First-principles data

With r²SCAN shifted to the HSE06 gap + spin-orbit coupling, we obtain for NaBi(CO3)2 (Pmc2_1, No. 26) a refractive index at long wavelengths of 1.88, an electronic permittivity of 3.55, a refractive index at 589 nm of 1.93, a birefringence at long wavelengths of 0.190, a birefringence at 589 nm of 0.208 and a Abbe number of 27.